BaSrTi2O6 (BST 50/50) (P4mm) was studied in B3LYP, where its calculated energy gap equals 3.5 eV. Experiment gives Ba0.5Sr0.5TiO3 (alloy, Pm-3m) an optical gap of 3.2 eV (film, spin-coated at 8000 rpm on Si, annealed at 850 C, Tauc plot from reflectance).
L10 NiFe (P4/mmm) (-1.5% biaxial strain in the (001) plane) was studied in GGA-PBE, where its calculated energy gap equals 0.0 eV.